Q: What does ωB97M-V/SMD//B3LYP-D4 give for the fifth transition state in the aqueous cleavage of the Si-O bond of SiF3-OSiH3 (a cluster model of SiO2) by HO2⁻ (keeping its O-O bond) (3 further explicit waters, etchant at 1 mol/L, associative path; at this point: Si-O breaks)?
A: The Wiberg bond order between the central Si and the leaving O is 0.08, the net atomic charge of the silicon centre from intrinsic atomic orbitals is 1.98 e and the IAO partial charge of the leaving oxygen atom is -0.90 e.

Task: estimate the ωB97M-V/SMD//B3LYP-D4 result for the third transition state in the aqueous cleavage of the Si-O bond of Si(OH)2F-OH by H3PO4 (3 further explicit waters, etchant at 1 mol/L, associative path; at this point: Si-O breaks).
Answer: Wiberg bond order between the central Si and the leaving O 0.18, net atomic charge of the silicon centre from intrinsic atomic orbitals 1.98 e and IAO partial charge of the leaving oxygen atom -0.75 e

Q: What does ωB97M-V/SMD//B3LYP-D4 give for the second activated complex formed when an aqueous H2F3⁻ ion cleaves the silicon–oxygen bond of the SiO2 model compound Si(OSiH3)F2-OSiH3 (3 further explicit waters, etchant at 1 mol/L, associative path; at this point: Si-F forms and 2 H transfers)?
A: The Wiberg bond order between the central Si and the leaving O is 0.57, the net atomic charge of the silicon centre from intrinsic atomic orbitals is 1.96 e, the IAO partial charge of the leaving oxygen atom is -1.00 e and the bond order (Wiberg) of the nascent Si–F bond is 0.18.

Q: What does ωB97M-V/SMD//B3LYP-D4 give for the first transition state (TS1) of Si–O bond cleavage by H2O, assisted by H3PO4, in the Si(OH)F2-OSiH3 cluster model of SiO2 in water (3 further explicit waters, etchant at 1 mol/L, associative path; at this point: Si-O forms)?
A: The Wiberg bond order between the central Si and the leaving O is 0.68, the net atomic charge of the silicon centre from intrinsic atomic orbitals is 2.00 e, the IAO partial charge of the leaving oxygen atom is -1.01 e and the bond order (Wiberg) of the nascent Si–O bond is 0.24.